First-principles data

Calculations on Si dangling bond back-bonded to one Ge, one O and one Si near the interface of HfO2/SiO2 on Si0.5Ge0.5(001) pseudomorphically strained to Si (0.7 Å into the Si0.5Ge0.5 from interface 1, the upper (001) face of Si0.5Ge0.5 against SiO2, total charge 0, reaction: Si• + NH3 → Si-NH2 + H) with HISS (remark: one path at one site in one model; the molecule starts bonded to another atom; the released atom ends up bonded, not free; not checked against measurements) yield an energy of the initial state with respect to the neutral dangling bond plus free NH3 of -1.82 eV.